Q: What does r2SCAN ΔSCF give for a Ga atom (with a share of the trapped electrons; neighbours O at 1.87, 1.90 and 1.93 Å; nearest metal Zn at 2.62 Å; 1.82 Å from the defect) at an O vacancy (charge 0; the missing O was bonded to 1 Ga and 3 Zn; nearest metals Zn at 1.7 Å, Zn at 1.8 Å, Ga at 1.8 Å, Zn at 2.6 Å and In at 3.4 Å) in a-InGaZnO4 (remark: not checked against measurements; a learned potential made the glass)?
A: The core-level Ga 2p binding-energy shift (relative to its element's mean in the defect-free film) is -0.22 eV.